First-principles data

With HSE06 + SOC, we obtain for CdSiAsP (space group Cc) an intrinsic σ/τ along the most conductive axis at 900 K of 6.8e-05 ×10¹⁸ per Ω m s, a σ2/τ (undoped, 900 K) of 6.1e-05 ×10¹⁸ per Ω m s and a σ3/τ (undoped, 900 K) of 4.8e-05 ×10¹⁸ per Ω m s.
With HSE06 + SOC, we obtain for YNbN2 (space group P63/mmc) a σ/τ (undoped, 300 K) of 0.0023 ×10¹⁸ per Ω m s, a σ/τ (undoped, 600 K) of 0.18 ×10¹⁸ per Ω m s and a σ/τ (undoped, 900 K) of 0.95 ×10¹⁸ per Ω m s.